Computed values

Crystal; Symmetry; System; Theory; Remark; Surface energy [J/m^2]
Sr2GdO4; Pbam; (100) surface, 15.3 Å film; GGA-PBEsol; -; 1.23
InSc2Zr; I4/mmm; (100) slab, 10.9 Å film; LDA; doubtful: it includes the strain energy of another functional's geometry; 1.59
Au2CsK2; Cmc21; (100) slab, 5.1 Å film; r2SCAN+SOC; doubtful: it includes the strain energy of another functional's geometry; 0.17
Co5Si; P4/mmm; (110) surface, 9.1 Å film; GGA-PBEsol; -; 2.48